Q: What does LAK on r2SCAN geometries give for the 6 Ga atoms in amorphous In-Ga-Zn oxide (In:Ga:Zn = 10:1:1) (defect-free, quenched sample 4) (remark: such values missed their lab check; a learned potential made the glass)?
A: The mean absolute ⁷¹Ga NQCC (C_Q) over all Ga nuclei is 12.8 MHz and the ⟨abs(C_Q)⟩ of ⁷¹Ga over the 5 sites with 4 Ga–O bonds each is 13.0 MHz.

Task: estimate the r2SCAN with semicore states result for amorphous In-Ga-O with In:Ga = 3:1 (defect-free) (remark: such values missed their lab check; a learned potential made the glass).
Answer: mean size of the quadrupole coupling C_Q of ⁷¹Ga (highest of 4 quenched samples) 19.1 MHz and scatter (1σ) of the mean size of the quadrupole coupling C_Q of ⁷¹Ga (over 4 quenched samples) 1.3 MHz

Task: estimate the r2SCAN with semicore states result for the 24 Ga atoms in a-InGaZnO₄ cooled at a rate of 3 × 10¹² K/s (defect-free, quenched sample 7) (remark: such values missed their lab check; a learned potential made the glass).
Answer: mean absolute ⁷¹Ga NQCC (C_Q) over all Ga nuclei 17.3 MHz, ⟨abs(C_Q)⟩ of ⁷¹Ga over the 17 sites with 4 Ga–O bonds each 17.5 MHz and ⟨abs(C_Q)⟩ of ⁷¹Ga over the 7 sites with 5 Ga–O bonds each 16.7 MHz

Q: What does LAK on r2SCAN geometries give for the 36 Ga atoms in amorphous oxide with a metal composition of In:Ga:Zn = 1:3:2 (defect-free, quenched sample 7) (remark: such values missed their lab check; a learned potential made the glass)?
A: The mean absolute ⁷¹Ga NQCC (C_Q) over all Ga nuclei is 14.4 MHz, the ⟨abs(C_Q)⟩ of ⁷¹Ga over the 28 sites with 4 Ga–O bonds each is 14.5 MHz and the ⟨abs(C_Q)⟩ of ⁷¹Ga over the 8 sites with 5 Ga–O bonds each is 13.9 MHz.

Task: estimate the r2SCAN with semicore states result for the 28 Ga atoms in amorphous oxide with a metal composition of In:Ga:Zn = 2:2:1 (defect-free, quenched sample 4) (remark: such values missed their lab check; a learned potential made the glass).
Answer: mean absolute ⁷¹Ga NQCC (C_Q) over all Ga nuclei 17.8 MHz, ⟨abs(C_Q)⟩ of ⁷¹Ga over the 21 sites with 4 Ga–O bonds each 18.4 MHz and ⟨abs(C_Q)⟩ of ⁷¹Ga over the 7 sites with 5 Ga–O bonds each 16.0 MHz

Q: What does r2SCAN with semicore states give for the 48 Ga atoms in amorphous oxide with a metal composition of In:Ga:Zn = 1:4:1 (defect-free, quenched sample 2) (remark: such values missed their lab check; a learned potential made the glass)?
A: The mean absolute ⁷¹Ga NQCC (C_Q) over all Ga nuclei is 17.4 MHz, the ⟨abs(C_Q)⟩ of ⁷¹Ga over the 28 sites with 4 Ga–O bonds each is 18.8 MHz, the ⟨abs(C_Q)⟩ of ⁷¹Ga over the 16 sites with 5 Ga–O bonds each is 15.9 MHz and the ⟨abs(C_Q)⟩ of ⁷¹Ga over the 4 sites with 6 Ga–O bonds each is 14.0 MHz.

Task: estimate the HSE06 on r2SCAN geometries result for the 8 Ga atoms in amorphous oxide with a metal composition of In:Ga:Zn = 5:1:3 (defect-free, quenched sample 1) (remark: such values missed their lab check; a learned potential made the glass).
Answer: mean absolute ⁷¹Ga NQCC (C_Q) over all Ga nuclei 17.5 MHz

Task: estimate the r2SCAN with semicore states result for the 18 Ga atoms in amorphous oxide with a metal composition of In:Ga:Zn = 1:1:2 (defect-free, quenched sample 5) (remark: such values missed their lab check; a learned potential made the glass).
Answer: mean absolute ⁷¹Ga NQCC (C_Q) over all Ga nuclei 14.6 MHz and ⟨abs(C_Q)⟩ of ⁷¹Ga over the 17 sites with 4 Ga–O bonds each 14.2 MHz

Task: estimate the r2SCAN with semicore states result for the 14 Ga atoms in amorphous oxide with a metal composition of In:Ga:Zn = 2:1:2 (defect-free, quenched sample 1) (remark: such values missed their lab check; a learned potential made the glass).
Answer: mean absolute ⁷¹Ga NQCC (C_Q) over all Ga nuclei 16.8 MHz, ⟨abs(C_Q)⟩ of ⁷¹Ga over the 9 sites with 4 Ga–O bonds each 16.0 MHz and ⟨abs(C_Q)⟩ of ⁷¹Ga over the 5 sites with 5 Ga–O bonds each 18.2 MHz

Task: estimate the r2SCAN result for the 12 Ga atoms in amorphous oxide with a metal composition of In:Ga:Zn = 1:1:4 (defect-free, quenched sample 2) (remark: such values missed their lab check; a learned potential made the glass).
Answer: mean absolute ⁷¹Ga NQCC (C_Q) over all Ga nuclei 15.2 MHz and ⟨abs(C_Q)⟩ of ⁷¹Ga over the 11 sites with 4 Ga–O bonds each 14.9 MHz

Task: estimate the HSE06 on r2SCAN geometries result for the 12 Ga atoms in amorphous In-Ga-Zn oxide (In:Ga:Zn = 4:1:1) (defect-free, quenched sample 4) (remark: such values missed their lab check; a learned potential made the glass).
Answer: mean absolute ⁷¹Ga NQCC (C_Q) over all Ga nuclei 16.5 MHz, ⟨abs(C_Q)⟩ of ⁷¹Ga over the 3 sites with 4 Ga–O bonds each 24.7 MHz, ⟨abs(C_Q)⟩ of ⁷¹Ga over the 6 sites with 5 Ga–O bonds each 12.5 MHz and ⟨abs(C_Q)⟩ of ⁷¹Ga over the 3 sites with 6 Ga–O bonds each 16.2 MHz